First-principles data

Ta2LiKO6 (R3, no. 146) by PBEsol → volume 12.3 Å³/atom
BaCaF2Cl2 (R-3m) by PET-MAD-S 1.6 (machine-learned potential) → energy of formation -3.25 eV/atom